First-principles data

| Crystal | Symmetry | Case | Functional | Remark | Result |
|---|---|---|---|---|---|
| gaseous Hf(OH)3 | - | - | PBE0-D3(BJ) | - | dipole moment 0.01 D; HOMO energy -4.64 eV; calculated HOMO-LUMO gap 3.21 eV; zero-point energy 96.9 kJ/mol; standard entropy at 298 K 362 J/(mol K); harmonic wavenumber of the strongest infrared band 4022 cm-1 |
| gaseous GeMe2(NMe2) | - | name: (dimethylamido)dimethylgermanium | B2GP-PLYP-D3(BJ)//ωB97X-D3(BJ) | not checked against measurements | vertical ionization energy 6.53 eV; adiabatic ionization energy 5.63 eV; vertical electron affinity 0.55 eV; adiabatic electron affinity 1.24 eV; anion vertical detachment energy 2.05 eV |
| V_O with 2 Al replacing 2 adjacent Hf near the a-HfO2/a-InGaZn4O7 interface | - | within non-crystalline HfO2, 0.2 Å from interface no. 1 | r2SCAN | one site in one model; shallow levels aren't counted; includes a wider rearrangement of the stack | stable charge across the gap of amorphous InGaZn4O7 0.00 e |
| H-capped (001) face of silicon with 2×1 periodicity | - | band of the bend of H bonded to Ge and Si (mixed with the bend of GeH bonded to two Si; the lower in wavenumber of 2 such; one mode per cell) at the reacting site after the step H* + H* → H2(g) (with both atoms from the first of two neighbouring top atoms that aren't dimerised (SiH-H and GeH-H); each site atom also has an outer H), simulation cell of 2.4 nm² | rev-vdW-DF2 | the product may have lower forms | harmonic wavenumber 572 cm-1 |
| beta-silicon nitride | - | substitutional boron on the silicon site complexed with an interstitial hydrogen atom, charge 0, C1 symmetry, local vibrational mode: the 2nd highest of 4, a bend or wag of H across its bond to N | RPBE at r2SCAN's lattice | - | harmonic wavenumber 1249 cm-1 |
| loss of one H atom from adsorbed AlH3Cl to the W(110) surface, leaving AlH2Cl* and H* | - | - | r2SCAN+rVV10//rev-vdW-DF2 | the same calculation in rev-vdW-DF2 missed its lab check | activation barrier from the adsorbed reactant 0.04 eV |
| free-standing graphene sheet with a six-atom vacancy (one ring), N substituted at its 6 edge sites and one CO molecule on top | - | - | transition-state theory on HSE06-D3(BJ) on r2SCAN+rVV10 geometries | not checked against measurements; rough, by a factor of ten or more; no tunnelling | log10 of the rate of crossing the barrier through the sheet in s⁻¹ (per opening, from the gas at 1 bar, 25 °C) 0.9; log10 of the rate of crossing the barrier through the sheet in s⁻¹ (per opening, from the gas at 1 bar, 400 °C) 3.5 |
| rock salt Al0.67Sc0.33N with Ga on 50% of the cation sites | - | stress-free, one quasi-random Ga24Sc16Al8N48 cell | r2SCAN | - | lattice constant a 4.299 Å |
| c-boron nitride | - | nitrogen-site vacancy, charge -1, atom: N with 4 B at 1.54 to 1.56 Å, 2.6 Å from the defect | r2SCAN | the vacancy's electrons may be shared out unevenly | Bader charge of N (ground state) -2.23 e; change in the Bader charge of N (from the perfect crystal) -0.04 e |
| gas-phase dissociative electron attachment e⁻ + Hmmp → mmp + H⁻ | - | parent molecule: 1-methoxy-2-methyl-2-propanol, mmp: 1-methoxy-2-methyl-2-propoxyl radical | CCSD(T)//ωB97X-D3(BJ) | not checked against measurements | thermochemical threshold energy at 0 K 3.85 eV |
| cubic trimolybdenum silicide | Pm-3n, cubic | interstitial fluorine atom, another low-lying interstitial site, fluorine adjacent to 1 silicon and 3 molybdenum atoms, 1.35 Å from the nearest silicon position in the perfect crystal | PBEsol on rescaled r2SCAN geometries | not checked against measurements | relative energy (above r2SCAN's most stable site, which has F next to 1 Si and 3 Mo; without zero-point energy) 0.01 eV |
| gaseous ZrCl4(py) | - | name: tetrachloro(pyridine)zirconium | ωB97M-V//ωB97X-D3(BJ) | not checked against measurements | vertical ionization energy 10.46 eV; adiabatic ionization energy 9.54 eV; vertical electron affinity 0.95 eV; adiabatic electron affinity 1.44 eV; anion vertical detachment energy 2.18 eV |